## NiAs-type BaO, uniaxially strained by +2.4% along [1-100], zero transverse strain
PET-OMat-S (machine-learned potential) results
E(ε) − E(0): 3.615 meV atom⁻¹
σ (uniaxial, tension positive): 2.252 GPa

## CdZr$_{2}$Mg$_{2}$ [I4/mmm, tetragonal], with the lattice vectors of Mg$_{2}$Zr$_{2}$Zn
GGA-PBEsol results
lowest zone-centre optic mode frequency (negative when imaginary): 108.3 1/cm

## RuYNaH$_{6}$ [F-43m, cubic], under biaxial strain of -1.6% in the (111) plane
HSE results
computed E$_{g}$ (direct): 4.024 eV

## Ca3Al2Se6 [R3]
r²SCAN results
density: 3.434 g/cm^3
average nearest-neighbor distance ⟨d$_{NN}$⟩: 2.502 Å
lattice parameter a: 7.340 Å
lattice parameter c: 20.14 Å
average distance from the Se site to the atoms in its nearest-neighbour shell: 2.507 Å